DFT results

| compound | system | functional | remark | initial-state O 1s core-level shift (CLS) from the mean O binding energy in the defect-free film [eV] | initial-state ΔBE(O 1s) vs. the same atom without the defect [eV] |
|---|---|---|---|---|---|
| a-InGaZnO4 (cooling rate 270 K/ps) | O atom (bonded to 2 In and 2 Zn; 3.92 Å from the defect) at interstitial H (charge +1; as a hydroxyl; nearest metals Ga at 2.4 Å, Zn at 2.6 Å, Ga at 2.6 Å, In at 2.7 Å and In at 2.7 Å) | r2SCAN | not checked against measurements; a learned potential made the glass; without the cell's charged background, about 0.2 eV higher per unit of positive charge; with the core hole its sign may differ | -0.50 | 0.07 |